* TiHfMgSrO6 (space group Pmmm): DFT-PBE me* 0.42 mₑ
* palladium diphosphide (space group C2/c): DFT-PBE formation energy per atom -0.46 eV/atom
* germanane (germanium monohydride) (space group P-3m1): r2SCAN+rVV10 second-order elastic constant C33 16.66 GPa, second-order elastic constant C44 10.09 GPa
* Sn2Ge3Se2Te3 (space group Cm), -3% equibiaxial strain in (001): DFT-PBEsol unit cell dimension a 21.32 Å, b-axis lattice constant 4.053 Å, lattice constant c 6.012 Å, volumetric mass density 6.480 g/cm3, mean nearest-neighbor separation 2.771 Å, shortest bond length from Sn to its first coordination sphere 2.835 Å
* FeCo2Pd (space group P4mm): PW91 magnetic moment per atom 1.66 Bohr magnetons per atom
* Bi2SnInCu2Pd2 (space group P3m1): DFT (r2SCAN) mean atomic volume 20.7 Å³ per atom
* SnPbBa2O6 (space group Fm-3m): DFT-PBE formation energy per atom -1.91 eV/atom
* Li4NiHg2Sn (space group R3m), +1.6% uniaxial strain along [0001], other dimensions held: DFT (r2SCAN) electronic density of states near the Fermi level (within about 0.2 eV) 0.327 states/eV per atom, strain energy 0.982 meV per atom, uniaxial tensile stress (negative in compression) 1.454 GPa
* B4N3As (space group Pmm2): MACE-MPA-0 (machine-learned potential) mean atomic volume 7.7 Å³ per atom
* LuYAl2O6 (space group Fm-3m): MACE-MPA-0 (machine-learned potential) formation energy per atom -3.32 eV/atom
* La2OSe2 (space group P2_1/c), +0.8% equibiaxial strain in (001): DFT-PBEsol mean atomic volume 24.1 Å³ per atom
* ordered Zr0.75Ti0.25O2 (space group I-42m), +2% equibiaxial strain in (110): DFT-PBEsol hole effective mass mh* harmonically averaged over directions 1.764 mₑ, strain energy 3.184 meV per atom, mean in-plane stress σ∥ (positive = tensile) 2.800 GPa